Computed values

dhcp FeH (112̄0) surface [#194], 3.9 Å thick film by HISS → calculated VBM–CBM gap 0.00 eV
Zr2TaNb3N2 [Imma] by HSE → calculated VBM–CBM gap 0.00 eV